Simulation summary

DFT (r2SCAN) gives the (010) surface of InAlPAs in Cm (10.2 Å film) an ionization potential of 5.5 eV.

DFT (PBEsol) gives Sc₂TiRu₃Si₃(010) surface in #38 (11.6 Å slab) a surface energy of 2.4 J/m².

PBEsol+DMFT predicts that an Au(Nb) center (12-fold site) in Nb₅Se₄ in #87 (on 1 of 15 sublattice sites) has a largest lasting moment of a d shell in the paramagnet of 0.139 μB and a largest instantaneous moment of a d shell of 1.714 μB.

hybrid DFT (HSE06) gives Sr₂ScBiO₆ in #148 a calculated smallest direct gap of 3.967 eV.

DFT-LDA predicts that Ge₂STe in #160 has a calculated widest gap near the Fermi level of 0.332 eV and a calculated gap between filled and empty levels of 0.332 eV.

DD-PBE0 predicts that a neutral Cd-on-Zn antisite in BeCdZnTe3 in P3m1 (24-atom cell) has a calculated widest gap near the Fermi level of 1.911 eV and a calculated gap between filled and empty levels of 1.911 eV.

Experimentally, undoped HfO2 (monoclinic, P21/c) has a band gap of 5.7 eV. HISS predicts that Mg substituting for Hf in cotunnite HfO2 in Pnma (1 in 8) has a calculated widest gap near the Fermi level of 2.948 eV, a calculated gap between filled and empty levels of 2.773 eV, a net spin moment of the cell of 2 μB and a largest spin moment on one atom of 0.671 μB.

HISS gives a neutral O interstitial in MnCu4Sn in Cm (36-atom cell) a net spin moment of the cell of 0.241 μB and a largest spin moment on one atom of 4.563 μB.

DFT (PBEsol) predicts that a neutral V(Ge) center (site 2 of 9) in SnGe₉Si₆ in #160 (48-atom supercell, elemental reference states) (remark: doubtful) has a defect formation energy of 2.5 eV.

rMS-RPBEl predicts that VMo₂(001) surface in #11 (14.9 Å slab) (remark: doubtful: it includes the strain energy of another functional's geometry) has a surface energy of 3.0 J/m².

EV93 predicts that TiMo₂SiC₄(112̄0) surface in #156 (8.3 Å slab) has an ionization potential of 3.7 eV.

SG4 predicts that the (110) surface of pyrite-type PbO2 in Pa-3 (3.8 Å film) has an ionization potential of 7.2 eV.

DFT (PBEsol) gives Fe substituting for Ni (site 1 of 2) in Ni6CuGe in P-6m2 (1 in 18) a substitution energy of 0.0 eV.

LDA (VWN) gives CoSeS in #156 a density of states within about 0.2 eV of the Fermi level of 0.676 states/eV per atom and a mean Fermi velocity of 3.762 10⁵ m/s.

DFT (PBEsol) gives Ba₂PdGa₂(010) surface in #12 (8.6 Å slab) a surface energy of 0.7 J/m².

HSE12 gives a 2D sheet of ScSiSe₃ in #148 (4-layer stack) an ionization potential of 6.9 eV.

optB88-vdW gives Cu₃AgBr₂Cl₆ in #8 (remark: doubtful: it includes the strain energy of another functional's geometry) an energy of formation of -0.7 eV per atom.

Measurements on Sn (I41/amd) find a mean surface energy of 0.685 J/m² (at the melting point). LDA+SOC predicts that hexagonal close-packed Sn(0001) surface (16.0 Å slab) (remark: doubtful: it includes the strain energy of another functional's geometry) has a surface energy of 0.6 J/m².

PET-OMat-S (machine-learned potential) gives S substituting for Cl in TlSnCl3 in R3c (1 in 18) a substitution energy of 2.0 eV.

SOGGA gives a neutral V(Ir) center in Rb₄IrO₄ in #12 (36 atoms/cell) (remark: doubtful: the moment doesn't fit the electron count, so bands are partly filled on this k-mesh) a net spin moment of the cell of 9.703 μB and a largest spin moment on one atom of 1.228 μB.

DFT (r2SCAN) gives a neutral W(Ga) center in WGa₄ in #229 (25 atoms/cell) a mean outward shift of the defect site's first shell of neighbours of 0.056 Å and a largest shift of a host atom of 0.068 Å.

DFT (r2SCAN) gives the (100) surface of Mg5In2Ga in I4/mmm (4.5 Å film) a surface energy of 0.6 J/m².

PET-OMat-S (machine-learned potential) gives a Cl(Se) center (next to 3 Cu and 1 Si) in Cu₂SiSe₃ in #44 (on 1 of 15 sublattice sites) a substitution energy of 0.1 eV.

WC predicts that a Sb(Te) center (site 4 of 4) in NbWMo₂Te₈ in #187 (on 1 of 32 sublattice sites) (remark: doubtful: the cells may differ in a second way, such as a distortion that only some of them made, so their differences needn't come from the stated change) has a density of states within about 0.4 eV of the Fermi level of 0.398 states/eV per atom.